Simulation summary

Within r²SCAN molecular dynamics, one impact of a neutral 25 eV Ar atom on bare α-quartz SiO2(0001), closed by siloxane bridges (incident along the normal, on a line that passes 1.66 Å from O at the top and 1.59 Å from O 0.2 Å below the top, slab at 0 K, depths below the host's highest atom, negative above it) (remark: one trajectory, not a mean) is found to have a projectile depth position (t = 1.2 fs) of -2.87 angstrom, a projectile depth position (t = 7.1 fs) of -2.22 angstrom, a projectile depth position (t = 13.1 fs) of -1.57 angstrom, a projectile depth position (t = 19.4 fs) of -0.93 angstrom, a projectile depth position (t = 22.2 fs) of -0.67 angstrom and a projectile depth position (t = 26.8 fs) of -0.30 angstrom.
Within r²SCAN molecular dynamics, one impact of a neutral 25 eV Ar atom on Si(110):H (1 H on each outermost Si) (at normal incidence onto a 0 K slab, aimed 0.1 Å from the highest Si, flight line 0.91 Å from H (1.2 Å above the top) and 0.10 Å from Si (at the top), depth below the top host atom, heights above it negative) (remark: one trajectory, not a mean) is found to have a projectile depth position (t = 58.4 fs) of -0.92 angstrom, a projectile depth position (t = 92 fs) of -1.07 angstrom, a projectile depth position (t = 153.1 fs) of -1.50 angstrom, a projectile depth position (t = 189.8 fs) of -1.82 angstrom, a projectile depth position (t = 227.1 fs) of -2.29 angstrom and a projectile depth position (t = 292.1 fs) of -3.42 angstrom.
One impact of a neutral 25 eV Ar atom on fluorinated monoclinic HfO2(-111) surface with 18.3 F atoms per nm² (θ_i = 0°, impact parameters 1.88 Å to F (1.8 Å above the top) and 1.18 Å to F (1.2 Å above the top), T = 0 K, depth zero at the host's topmost atom and positive inward) was studied in r²SCAN molecular dynamics (remark: one trajectory, not a mean), where its projectile depth position (t = 1.2 fs) equals -4.40 angstrom, its projectile depth position (t = 7.1 fs) equals -3.75 angstrom, its projectile depth position (t = 13.1 fs) equals -3.10 angstrom, its projectile depth position (t = 19.3 fs) equals -2.46 angstrom, its projectile depth position (t = 22.1 fs) equals -2.20 angstrom and its projectile depth position (t = 27 fs) equals -1.83 angstrom.